First-principles data

Formula	Space group	Case	Functional	Remark	Result
Hf2ZrTiO8	Pmm2	-	PBEsol	-	volume 11 Å³/atom
MnP-type nickel monosilicide	-	-3% biaxial strain in (010), no Poisson relaxation	LDA	-	energy relative to the unstrained cell 28.06 meV/atom; mean in-plane stress, positive in tension -14.02 GPa
GST124 (GeSb2Te4)	R-3m	uniaxially strained by -1.5% along [1-100]	PBEsol	-	volume 29 Å³/atom
YSc2N3	Immm	+1% strain along [100], no Poisson relaxation	PBEsol	-	mean distance to the nearest neighbour 2.262 Å; shortest distance from Sc to its first shell of neighbours 2.237 Å; longest distance from Sc to its first shell of neighbours 2.322 Å
CaCdF4	R-3m	-	PBE	-	formation energy -3.1 eV/atom
In2GaAlN4	P21	under +1.5% shear between [100] and [010]	r2SCAN	-	theoretical band gap 1.2 eV
GaBSb2	C2/m	-	PBE	doubtful	mean Fermi velocity 9.752 10⁵ m/s
HZO (HfZrO4)	Pc	under biaxial strain of -0.8% in the (001) plane	PBE	-	hole mass (harmonic mean over directions) 1.919 m_e; energy relative to the unstrained cell 2.213 meV/atom; mean in-plane stress, positive in tension -3.478 GPa
Pb3ZrSn2O9	Pmm2	-	r2SCAN	-	lowest optical phonon at the zone centre (negative if imaginary) -71.40 cm⁻¹; mean electronic relative permittivity 5.442; long-wavelength refractive index (mean over directions) 2.333
Ge3Sb4	P31c	-	LDA	-	volume 30 Å³/atom
Hf3ZrN4	Pm-3m	-	SevenNet-l3i5 (machine-learned potential)	-	formation energy -1.8 eV/atom
Mn3Fe4Co	C2/m	-	PBE	doubtful	magnetic moment 1.7 μB/atom
Zr2As3PS12	Pm	under +1.5% shear between [001] and [010]	PBE0@PBE	-	theoretical smallest direct gap 2.680 eV
W3MoSe2Te6	Pm	-	PBE+D3(BJ)	-	shortest distance from Te to its first shell of neighbours 2.685 Å; longest distance from Te to its first shell of neighbours 2.819 Å
CsSnBrI2 perovskite	P4/mmm	under biaxial strain of +0.75% in the (001) plane	rev-vdW-DF2	-	volume 47 Å³/atom
Al4Sb3Bi	P-4m2	constrained to the Ga4Sb3Bi lattice	PBE0	-	theoretical band gap 2.1 eV
Ge2CSe6	C222	-	PBEsol	-	density 3.963 g/cm³; mean distance to the nearest neighbour 2.176 Å; lattice constant a 6.317 Å; lattice constant b 12.13 Å; lattice constant c 6.904 Å; mean distance from the Se site to its first shell of neighbours 2.198 Å
LiIn	Pm-3m	-	r2SCAN	-	density of states within about 0.2 eV of the Fermi level 0.270 states/eV per atom; mean Fermi velocity 13.15 10⁵ m/s
wurtzite magnesia	-	-	LDA	doubtful: it includes the strain energy of another functional's geometry	energy relative to the rocksalt structure 138.6 meV/atom
alpha-Zr	P63/mmc	-	PBEsol	doubtful	mean Fermi velocity 3.084 10⁵ m/s
HfTiC2	P4/mmm	-	PBEsol	-	formation energy -0.9 eV/atom
ZrNiSi2	Pmn21	under biaxial strain of -1.5% in the (010) plane	LDA	-	density of states within about 0.2 eV of the Fermi level 0.284 states/eV per atom
ScCu2GaO4	P-3m1	-	r2SCAN	-	electron effective mass 0.50 m_e
YCoGe	Pnma	-	PBE	-	largest spin moment on one atom 0.000 μB